MACE-MPA-0 (machine-learned potential) predicts that the (110) surface of tetragonal AsBaCu (I41md, #109) (t_film = 7.8 Å) has a surface energy γ of 0.6 J m⁻². PET-OMAD-S (machine-learned potential) gives As incorporated on the S sublattice (As_{S}) (site 5 of 6) in trigonal NbS6SnZr (P3m1, #156) (site fraction 1/24) (remark: doubtful: it includes the strain energy of another functional's geometry) an energy of substitution of 1.8 eV. DFT (r2SCAN) gives Mg incorporated on the Ti sublattice (Mg_{Ti}) (6-fold site) in cubic CoTi2 (Fd-3m, #227) (site fraction 1/16) a unit-cell parameter a of 11.18 Å, a ⟨dNN⟩ (dopant site, 6-fold coordination) of 2.562 Å and a relative variation of the volume per atom of 0.370 %. hybrid DFT (HSE06) predicts that orthorhombic MoTe4W (Cmm2, #35) (remark: doubtful: it includes the strain energy of another functional's geometry) has a formation energy of -0.2 eV per atom. AM05 gives a neutral missing Ge atom (V_{Ge}) (site 5 of 8) in monoclinic Ge4Si (Cm, #8) (in the germanium-rich limit, using a cell of 50 atoms) (remark: doubtful: it includes the strain energy of another functional's geometry) a ΔEf of 2.7 eV. DFT (r2SCAN) gives tetragonal CdPd2Ti (P4/mmm, #123) a calculated bandgap energy of 0.0 eV. DFT (r2SCAN) predicts that tetragonal GeNb2Sb2Si (P-4m2, #115) has an electronic DOS in a window of about ±0.4 eV centered on the Fermi energy of 0.216 states/eV per atom. hybrid DFT (HSE06) predicts that a neutral missing Ga atom (V_{Ga}) (site 1 of 3) in tetragonal CuGa4Pd3Y2 (P-4m2, #115) (periodic cell with 30 atoms) has an electronic DOS in a window of about ±0.4 eV centered on the Fermi energy of 0.453 states/eV per atom. DFT-LDA gives Si substituting for Zn in Cu2ZnSnS4 (I-4) (1 in 4) (remark: doubtful: it includes the strain energy of another functional's geometry) an energy of substitution of 2.1 eV. DFT (PBEsol) gives Sb incorporated on the Se sublattice (Sb_{Se}) (site 1 of 3) in wurtz-stannite Cu2MgSe4Si (site fraction 1/16) an energy of substitution of 1.9 eV. DFT (r2SCAN) predicts that orthorhombic GeNiRu3Si2Zr2 (Amm2, #38) has an average distance d_avg from Ge to the 9 nearest atoms of 2.603 Å. PET-OMAD-S (machine-learned potential) predicts that Cd5HgS3Se3 (Cm) has a V/N of 26 Å³ per atom. DFT (r2SCAN) gives As incorporated on the P sublattice (As_{P}) (3-fold site) in trigonal Ag2P4Sr3Zn2 (P-3m1, #164) (site fraction 1/12) a unit-cell parameter a of 4.306 Å, a lattice parameter c of 15.38 Å, a ⟨dNN⟩ (dopant site, 3-fold coordination) of 2.552 Å and a relative variation of the volume per atom of 0.777 %. DFT (r2SCAN) gives a neutral Mg-on-Zr antisite defect (Mg_{Zr}) in cubic Mg2O4Zr (Fd-3m, #227) (periodic cell with 28 atoms) a mean outward NN displacement Δr around the defect of 0.037 Å and a max. displacement of host atoms of 0.048 Å. hybrid DFT (HSE06) predicts that the (010) surface of monoclinic HfNi2Ti (P21/m, #11) (t_film = 5.9 Å) (remark: doubtful: it includes the strain energy of another functional's geometry) has a surface energy γ of 2.3 J m⁻². hybrid DFT (HSE06) predicts that a neutral Fe-on-Ni antisite defect (Fe_{Ni}) (site 4 of 4) in monoclinic Co5Fe4Ni7 (P2/m, #10) (32-atom cell, μi = μi(pure element)) (remark: doubtful: it includes the strain energy of another functional's geometry) has a ΔEf of 0.5 eV. DFT (r2SCAN) gives P incorporated on the Sb sublattice (P_{Sb}) (site 1 of 3) in orthorhombic Au5Sb3 (Pmm2, #25) (site fraction 1/12) (remark: doubtful) an energy of substitution of 0.1 eV. PBEsol+SOC gives the (0001) surface of rhombohedral O3ScV (R-3, #148) (t_film = 9.3 Å) an electronic DOS in a window of about ±0.2 eV centered on the Fermi energy of 0.501 states/eV per atom, a maximum local spin moment of 1.925 μ_B and a max. abs. orbital moment on a single atom of 0.046 μ_B. DFT (r2SCAN) gives the (0001) surface of CrAl3 (P63/mmc) (4.5 Å film) a net magnetic moment μ of 0.9 μ_B/atom. PBEsol+D3(BJ) predicts that thortveitite-type Ca2As2O7 (C2/m) has a calculated bandgap energy of 3.7 eV. hybrid DFT (HSE06) predicts that S incorporated on the Se sublattice (S_{Se}) (site 1 of 7) in monoclinic Cd5Se7Zn2 (Cm, #8) (site fraction 1/21) has an energy of substitution of -0.1 eV. DFT (r2SCAN) gives monoclinic Al10Co4TaTi (C2/m, #12) a calculated bandgap energy of 0.0 eV. DFT (r2SCAN) predicts that tetragonal As5B4In4P2Sb (I-42m, #121) has a formation energy of 0.1 eV per atom. DFT (r2SCAN) predicts that a neutral Pd-on-Bi antisite in ZrPd6Bi (P4/mmm) (32-atom cell, from the pure elements) has a ΔEf of 0.0 eV. DFT (PBEsol) predicts that the (100) surface of monoclinic N5Sn2Ti3 (C2/m, #12) (t_film = 20.0 Å) has an avg. NN distance rNN of 2.003 Å, a slab thickness d between the centres of the outermost atoms of 22.36 Å and a shortest interatomic distance d_min of 1.863 Å. DFT (r2SCAN) predicts that Cl incorporated on the Br sublattice (Cl_{Br}) in tetragonal Br2HK (I4/mcm, #140) (site fraction 1/16) has an energy of substitution of -0.4 eV. TM predicts that LaZrTaN3 (P21/m) has an electronic DOS in a window of about ±0.4 eV centered on the Fermi energy of 0.321 states/eV per atom. SG4 predicts that the (11-20) surface of rhombohedral As3Ga4InSb2 (R3m, #160) (t_film = 6.3 Å) has an ionization potential (IP) of 4.7 eV. r²SCAN+rVV10 gives CaBiO2I (Cmcm) a me* of 0.61 mₑ. DFT (PBEsol) predicts that a (001)-oriented film of MoNi5Pt6 (approximately 11 Å in thickness, {110}-oriented in the parent tetragonal frame, palladium in place of the outermost nickel) has an electron work function of 5.3 eV. SOGGA gives W2AlInO8 (Cm) a formation energy of -2.2 eV per atom. hybrid DFT (HSE06) predicts that a 2D sheet of MoS3SeW (remark: doubtful) has an ionization potential (IP) of 6.3 eV.